unsupported 6-cation-layer (100) slab cleaved from ferroelectric o-ZrO2 (Pca21), polar axis c, 1×2 cell, bare, doped with 1 Si for Zr per 51 Å² cell, dopants in the second cation layer / PBEsol on r2SCAN+rVV10 geometries (remark: not checked against measurements; includes the doped film's leaving its phase) / solution energy with α-cristobalite consumed and monoclinic ZrO2 released 0.218 eV per Si / change in vacuum-level discontinuity on dopant incorporation (surface near the dopants minus remote surface) -0.05 eV